Computed values

r2SCAN predicts that Fe$_6$MnSi (Cmmm) has a crystal density of 7.47 g/cm3, an energy relative to competing phases of 84 meV atom⁻¹, a cohesive energy per atom of 4.54 eV per atom and an electronic DOS g(E$_F$) of 0.53 per eV per atom.

r2SCAN gives CdMg$_2$O$_3$ (P$\bar{3}$m1) a shear modulus G of 90 GPa and a Young modulus of 227 GPa.

Boltzmann equation in the hybrid HSE06 gives Ca$_2$O$_8$V$_3$ (C2/m) a relative weight of the Wigner coherence term in κ$_{lat}$ at 300 K (BTE with the HSE06 hybrid functional) of 12.50 % and an average frequency-normalised phonon broadening at 300 K at the HSE06 level of 4.2 %.

the bands' velocities (r²SCAN, with PBEsol's spin-orbit correction) gives C$_4$HfTa$_3$ (Pm$\bar{3}$m) a r2SCAN plasma frequency of 7.31 eV.